Crystal	Space group	System	Functional	Remark	Result	measured
MgZn3Ga2P2N8	P1	-	HSE06	-	calculated band gap 3.73 eV	-
CrAl3	I4/mmm	Sb substituting for Cr, 1 in 8	HSE06	-	ΔE_sub 2.49 eV	-
Fe-Zn-Ga compound Fe4ZnGa	C2/m, No. 12	-	PBEsol	-	closest atom–atom distance 2.419 Å	-
Co2Ni	I41/amd	(001) surface, 15.5 Å film	HSE06	doubtful: the run may have ended in a false, metastable or unconverged electronic or spin state	electron work function 4.24 eV	-
In2Al3PAs4	Cm	(010) surface, 6.1 Å film	HSE12	-	calculated minimum vertical band gap 1.515 eV	-
Zr3Ge2	P4/mbm	neutral Zr vacancy (4-fold site), 30-atom cell, Zr-rich	MACE-MPA-0 (machine-learned potential)	-	E_f 2.61 eV	-
cinnabar-type CdTe	P3121	V substituting for Cd, 1 in 12	PBEsol	-	net spin magnetic moment per cell 3 μ_B; largest on-site spin moment 2.554 μ_B	-
4H(b)-TaSe2	-	Sc incorporated on the Ta sublattice (site 1 of 2), 1 out of 16	r2SCAN+D3(BJ)	-	cell length a 3.487 Å; cell parameter along the c axis 25.11 Å; average distance from the impurity site to the 6 nearest atoms 2.615 Å; relative change in mean atomic volume 0.777 %	-
calcium iridium oxide Ca4IrO6	R-3c, No. 167	Hf incorporated on the Ca sublattice (6-fold site), 1 out of 16	HSE06	-	calculated widest band gap in the vicinity of the Fermi level 2.794 eV; calculated ε(lowest unoccupied) − ε(highest occupied) 1.001 eV; net spin magnetic moment per cell 2 μ_B; largest on-site spin moment 0.682 μ_B	-
HoNi2B2C	I4/mmm, No. 139	-	PBEsol	-	formation energy -0.54 eV/atom	-
scandium niobium oxide ScNbO4	C2/c, No. 15	(010) slab, 15.7-Å-thick slab	PBEsol	doubtful: the cells may differ in a second way, such as a distortion that only some of them made, so their differences needn't come from the stated change	surface energy per unit area 1.15 J/m²	-
Sr-Pt-Ga-Bi compound Sr2Pt4Ga3Bi	C222, No. 21	neutral antisite Bi on the Ga sublattice (5-fold site), supercell size: 30 atoms	r2SCAN+SOC	-	density of states N(E) averaged over approximately E_F ± 0.4 eV 0.423 states/eV per atom	-
InGa3P2As2	P3m1, No. 156	-	r2SCAN	-	calculated widest band gap in the vicinity of the Fermi level 0.964 eV; calculated ε(lowest unoccupied) − ε(highest occupied) 0.964 eV	-
VTe4	P4/nbm	sheet, 2 layers	LDA	-	net magnetization 0.23 μB/atom	-
Sc2AgGa	P4/mmm	Zn substituting for Ga, 1 in 8	HSE06	-	density of states N(E) averaged over approximately E_F ± 0.4 eV 0.506 states/eV per atom	-
hafnium zirconium titanium nitride HfZrTi2N4	R-3m, No. 166	(11-20) slab, 6.2-Å-thick slab	BLYP	doubtful: it includes the strain energy of another functional's geometry	surface energy per unit area 2.32 J/m²	-
WPt5	Cmmm	(100) surface, 7.8 Å film	PET-OMat-S (machine-learned potential)	-	surface energy per unit area 2.07 J/m²	-
Ca2Sb2O2Se3	C2/m, No. 12	-	OFR2	-	formation energy -1.55 eV/atom	-
Co-Ni-Ga compound Co2NiGa	P4/mmm, No. 123	-	SevenNet-l3i5 (machine-learned potential)	-	V/N 11.6 A^3/atom	-
Na5H4F	R-3m, No. 166	neutral native Na interstitial, 30-atom cell, chemical potentials of the pure elements	PBEsol	-	E_f 3.07 eV	-
Mg2GeO4	Fddd	-	rev-vdW-DF2	-	calculated minimum vertical band gap 3.356 eV	Mg2GeO4 (spinel, Fd-3m): optical gap 5.1 eV (film, spectroscopic ellipsometry)
Nb-W-Mo compound NbW2Mo	Fm-3m, No. 225	Ta incorporated on the Nb sublattice, x_Ta = 25%	HISS	-	density of states N(E) averaged over approximately E_F ± 0.4 eV 0.340 states/eV per atom	-
titanium selenide Ti3Se4	P63/m, No. 176	-	MS1	-	density of states N(E) averaged over approximately E_F ± 0.4 eV 0.566 states/eV per atom	-
Cd4SSe3	Amm2, No. 38	neutral antisite S on the Se sublattice (site 1 of 2), 32-atom cell, chemical potentials of the pure elements	LDA	doubtful: it includes the strain energy of another functional's geometry	E_f -0.16 eV	-
Hf3SSe2Te3	R3, No. 146	-	LDA	-	density of states N(E) averaged over approximately E_F ± 0.2 eV 0.189 states/eV per atom	-
potassium thallium lead bromide KTlPb2Br6	R3, No. 146	S incorporated on the Br sublattice (site 1 of 2), 1 out of 18	r2SCAN	-	net spin magnetic moment per cell 1 μ_B; largest on-site spin moment 0.384 μ_B	-
arsenopyrite-type FeAsSe	-	(010) slab, 11.6-Å-thick slab	r2SCAN+rVV10	-	surface energy per unit area 1.41 J/m²	-
AgBi2O3F	P21/m, No. 11	(010) slab, 8.9-Å-thick slab	optPBE-vdW	-	calculated minimum vertical band gap 2.033 eV	-
Ti-Ru-Al compound TiRu3Al2	P4/mmm, No. 123	(101) slab, 11.4-Å-thick slab	r2SCAN+D3(BJ)	-	density of states N(E) averaged over approximately E_F ± 0.2 eV 0.588 states/eV per atom	-
barium gallium antimonide Ba5Ga2Sb	Fmmm, No. 69	neutral Ba vacancy (site 1 of 3), 32-atom cell, chemical potentials of the pure elements	r2SCAN	-	E_f 0.61 eV	-
zirconium palladium telluride Zr2Pd3Te10	P-1, No. 2	neutral Te vacancy (site 5 of 5), supercell size: 30 atoms	r2SCAN-L	doubtful: the average over energy may be far from the value at the Fermi level itself, and can even change the other way	density of states N(E) averaged over approximately E_F ± 0.4 eV 0.466 states/eV per atom	-
thallium cadmium bismuth antimonide Tl6Cd2BiSb	Pm, No. 6	-	LDA	-	density of states N(E) averaged over approximately E_F ± 0.4 eV 0.474 states/eV per atom	-